Calculated properties

At the r2SCAN+rVV10 level, the 119Sn Mössbauer spectrum of RbLiSnCl4 (P21/m) shows an isomer shift against CaSnO3 or SnO2 (Sn) of 4.09 mm/s, a quadrupole splitting (Sn) of 0.81 mm/s, a field gradient Vzz (Sn) of -9.13 ×10²¹ V/m² and a field gradient's asymmetry (Sn) of 0.68.

According to r2SCAN, the 119Sn Mössbauer spectrum of Rb3Mn2SnF9 (P-3m1) has an isomer shift against CaSnO3 or SnO2 (Sn) of 4.48 mm/s, a quadrupole splitting (Sn) of 0.11 mm/s, a field gradient Vzz (Sn) of -1.33 ×10²¹ V/m² and a field gradient's asymmetry (Sn) of 0.00.

According to r2SCAN, the 119Sn Mössbauer spectrum of Sn2Cu2Ba (I4/mmm, No. 139) has an isomer shift against CaSnO3 or SnO2 (Sn) of 1.97 mm/s, a quadrupole splitting (Sn) of -1.11 mm/s, a field gradient Vzz (Sn) of 13.4 ×10²¹ V/m² and a field gradient's asymmetry (Sn) of 0.00.

According to r2SCAN, the 119Sn Mössbauer spectrum of SnFe5U (Pnma, No. 62) has an isomer shift against CaSnO3 or SnO2 (Sn) of 1.52 mm/s, a quadrupole splitting (Sn) of -0.51 mm/s, a field gradient Vzz (Sn) of 5.58 ×10²¹ V/m² and a field gradient's asymmetry (Sn) of 0.85.

According to r2SCAN+rVV10, the 119Sn Mössbauer spectrum of SnAl2Se4 (Cccm, No. 66) has an isomer shift against CaSnO3 or SnO2 (Sn) of 4.01 mm/s, a quadrupole splitting (Sn) of -0.26 mm/s, a field gradient Vzz (Sn) of 2.76 ×10²¹ V/m² and a field gradient's asymmetry (Sn) of 0.90.

At the r2SCAN level, the 119Sn Mössbauer spectrum of SnZr3O8 (P-43m, No. 215) shows an isomer shift against CaSnO3 or SnO2 (Sn) of 0.32 mm/s and a quadrupole splitting (Sn) of 0.00 mm/s.

At the r2SCAN level, the 119Sn Mössbauer spectrum of SnWP2O8 (C2/m, No. 12) shows an isomer shift against CaSnO3 or SnO2 (Sn) of 4.61 mm/s, a quadrupole splitting (Sn) of 0.75 mm/s, a field gradient Vzz (Sn) of -8.20 ×10²¹ V/m² and a field gradient's asymmetry (Sn) of 0.80.

According to r2SCAN, the 119Sn Mössbauer spectrum of Sn2Ga2Ca2O9 (Pbcn, No. 60) has an isomer shift against CaSnO3 or SnO2 (Sn) of 0.17 mm/s, a quadrupole splitting (Sn) of 0.76 mm/s, a field gradient Vzz (Sn) of 7.99 ×10²¹ V/m² and a field gradient's asymmetry (Sn) of 0.99.

At the r2SCAN level, the 119Sn Mössbauer spectrum of Sn2GaIn2Mg (Ibam, No. 72) shows an isomer shift against CaSnO3 or SnO2 (Sn) of 2.25 mm/s, a quadrupole splitting (Sn) of 0.58 mm/s, a field gradient Vzz (Sn) of -6.97 ×10²¹ V/m² and a field gradient's asymmetry (Sn) of 0.24.

According to r2SCAN, the 119Sn Mössbauer spectrum of SnPt12Y3 (P4/mmm, No. 123) has an isomer shift against CaSnO3 or SnO2 (Sn) of 1.44 mm/s, a quadrupole splitting (Sn) of 0.10 mm/s, a field gradient Vzz (Sn) of -1.25 ×10²¹ V/m² and a field gradient's asymmetry (Sn) of 0.00.

According to r2SCAN, the 119Sn Mössbauer spectrum of Sn2ZnNa6 (C2/m, No. 12) has an isomer shift against CaSnO3 or SnO2 (Sn) of 1.93 mm/s, a quadrupole splitting (Sn) of 0.27 mm/s, a field gradient Vzz (Sn) of -3.23 ×10²¹ V/m² and a field gradient's asymmetry (Sn) of 0.25.

According to r2SCAN, the 119Sn Mössbauer spectrum of DyPd2Sn (Fm-3m) has an isomer shift against CaSnO3 or SnO2 (Sn) of 1.56 mm/s and a quadrupole splitting (Sn) of 0.00 mm/s.